a C dangling bond (backed by three C, a C on a Si site of the top layer) with added S near the interface of SiO2 on the polar faces of 4H-SiC (model 4) (1.1 Å into the 4H-SiC from interface 1, the Si face, (0001), of 4H-SiC against SiO2) was studied in HISS (remark: one site in one model; a lower structure may be missing; a nearby site is lower; a lower state of another sort isn't counted; its depth differs with its charge; the same calculation in HSE06 missed its lab check), where its transition level above valence band of 4H-SiC (+1/0) equals 0.27 eV.